DFT results

- zincite (ZnO), fluorine–silver complex (F(O)–Ag(Zn)), charge +1, spin 1/2, about Cs symmetry, nucleus: Ag with 3 O at 2.05 to 2.14 Å, part of the defect and with the most spin: DD-PBE0 on HSE06 geometries (remark: transition-metal guests' couplings missed their lab check; the orbital term is left out, and may be large) a_iso(¹⁰⁷Ag) 75.5 MHz, anisotropic ¹⁰⁷Ag hyperfine constant b (A∥ = a + 2b) 27.7 MHz